MACE-MPA-0 (machine-learned potential) predicts that CsCuZnSe₂ (space group Cmme) has a G_VRH of 8.91 GPa, a Young's modulus E in the Hill approximation of 22.80 GPa, an isotropic Poisson ratio (VRH) of 0.280, a longitudinal acoustic velocity (polycrystalline average) of 2.489 km/s, a v_t (polycrystal) of 1.376 km/s and a θ_D from elastic constants of 147.5 K.
AM05 predicts that TiGeO₄ (space group I4̄m2) has a G_VRH of 69.15 GPa, a Young's modulus E in the Hill approximation of 185.4 GPa, an elastic modulus C11 of 353.0 GPa, an elastic modulus C12 of 108.8 GPa and an elastic modulus C13 of 145.4 GPa.
PBEsol predicts that Mg2Fe3Al (space group R-3m) has a G_VRH of 61.56 GPa, a Young's modulus E in the Hill approximation of 154.1 GPa, an elastic modulus C11 of 181.5 GPa, an elastic modulus C12 of 70.87 GPa, an elastic modulus C13 of 55.86 GPa and an elastic modulus C33 of 203.3 GPa.
r²SCAN predicts that Ag2CaI4 (space group C2/m) has a G_VRH of 5.27 GPa, a Young's modulus E in the Hill approximation of 14.16 GPa, an isotropic Poisson ratio (VRH) of 0.342, a longitudinal acoustic velocity (polycrystalline average) of 2.140 km/s and a v_t (polycrystal) of 1.049 km/s.
PET-OMat-S (machine-learned potential) predicts that LuFeSi (space group Pnma) has a G_VRH of 65.05 GPa, a Young's modulus E in the Hill approximation of 165.8 GPa, an isotropic Poisson ratio (VRH) of 0.274, a longitudinal acoustic velocity (polycrystalline average) of 4.807 km/s, a v_t (polycrystal) of 2.682 km/s and a θ_D from elastic constants of 353.9 K.
MACE-MPA-0 (machine-learned potential) gives In₇PAs₆ (space group R3m) a G_VRH of 21.51 GPa, a Young's modulus E in the Hill approximation of 57.06 GPa, an elastic modulus C11 of 90.27 GPa, an elastic modulus C12 of 40.27 GPa, an elastic modulus C13 of 33.83 GPa and an elastic modulus C33 of 97.03 GPa.
PBEsol gives Ba3GeO (space group Pm-3m) (on the lattice of Ba3SnO) a G_VRH of 24.78 GPa, a Young's modulus E in the Hill approximation of 59.86 GPa, an elastic modulus C11 of 70.53 GPa, an elastic modulus C12 of 15.97 GPa, an elastic modulus C44 of 23.24 GPa and an isotropic Poisson ratio (VRH) of 0.208.
SevenNet-0 (machine-learned potential) predicts that FeCo₂Ni (space group I4̄m2) has a G_VRH of 45.78 GPa, a Young's modulus E in the Hill approximation of 124.8 GPa, an elastic modulus C11 of 184.9 GPa, an elastic modulus C12 of 134.2 GPa, an elastic modulus C13 of 134.6 GPa and an elastic modulus C33 of 188.8 GPa.
GAM predicts that In₄Al₂Sb₃As₃ (space group P4̄m2) has a G_VRH of 24.85 GPa, a Young's modulus E in the Hill approximation of 61.56 GPa, an elastic modulus C11 of 76.13 GPa, an elastic modulus C12 of 14.40 GPa, an elastic modulus C13 of 27.28 GPa and an elastic modulus C33 of 62.97 GPa.
SevenNet-0 (machine-learned potential) predicts that In₄AlPAs₄ (space group Imm2) has a G_VRH of 21.64 GPa, a Young's modulus E in the Hill approximation of 56.71 GPa, an isotropic Poisson ratio (VRH) of 0.310, an empirical Vickers hardness estimate of 3.268 GPa, a longitudinal acoustic velocity (polycrystalline average) of 3.994 km/s and a v_t (polycrystal) of 2.095 km/s.
PET-MAD-S 1.6+D3(BJ) (machine-learned potential) gives NaCdF3 (space group Pm-3m) a G_VRH of 22.09 GPa, a Young's modulus E in the Hill approximation of 59.82 GPa, an elastic modulus C11 of 143.6 GPa, an elastic modulus C12 of 30.87 GPa, an elastic modulus C44 of 10.37 GPa and an isotropic Poisson ratio (VRH) of 0.354.
PET-OMAD-S (machine-learned potential) gives Sc₄LaZn (space group Pmma) a G_VRH of 12.27 GPa, a Young's modulus E in the Hill approximation of 33.72 GPa, an isotropic Poisson ratio (VRH) of 0.374, a longitudinal acoustic velocity (polycrystalline average) of 3.771 km/s, a v_t (polycrystal) of 1.690 km/s and a θ_D from elastic constants of 194.8 K.
r²SCAN predicts that C₄H₁₄Br₂CoN₂O₆ (space group P2₁/c) has a G_VRH of 6.75 GPa, a Young's modulus E in the Hill approximation of 17.26 GPa, a maximum spin magnetic moment on a single atom of 2.637 μB, an isotropic Poisson ratio (VRH) of 0.278, a longitudinal acoustic velocity (polycrystalline average) of 3.208 km/s and a v_t (polycrystal) of 1.778 km/s.
GFN1-xTB (tight binding) predicts that Ag₉Cu (space group P4/m) has a G_VRH of 21.36 GPa, a Young's modulus E in the Hill approximation of 60.18 GPa, an elastic modulus C11 of 133.0 GPa, an elastic modulus C12 of 95.69 GPa, an elastic modulus C13 of 101.4 GPa and an elastic modulus C33 of 127.8 GPa.
SevenNet-l3i5 (machine-learned potential) gives Eu2H3F (space group P-3m1) a G_VRH of 17.32 GPa, a Young's modulus E in the Hill approximation of 47.14 GPa, an elastic modulus C11 of 96.97 GPa, an elastic modulus C12 of 68.08 GPa, an elastic modulus C13 of 33.69 GPa and an elastic modulus C33 of 68.06 GPa.
SevenNet-0 (machine-learned potential) gives Ti₅FeSn₂O (space group Cm) a G_VRH of 38.86 GPa, a Young's modulus E in the Hill approximation of 105.2 GPa, an isotropic Poisson ratio (VRH) of 0.353, a longitudinal acoustic velocity (polycrystalline average) of 5.146 km/s, a v_t (polycrystal) of 2.452 km/s and a θ_D from elastic constants of 328.2 K.